First-principles data

r2SCAN+rVV10 run on Cr adatom at a close-packed Au(100) step finished: minimum Au distance at the step's foot = 2.68 Å, QTAIM charge at the foot of the step = 0.86 e, Hirshfeld local magnetic moment magnitude at the bottom of the step = 4.29 Bohr magnetons